Compound & System & Theory & Remark & E_seg relative to a substitutional site in bulk Cu (negative if bound) [eV] \\
\hline
Zr at the Σ9 (114)[1-10] symmetric tilt grain boundary in fcc Cu & substituting on the most open Cu site, one solute atom per 1.08 nm² & r²SCAN & this method missed its lab check & -0.95 \\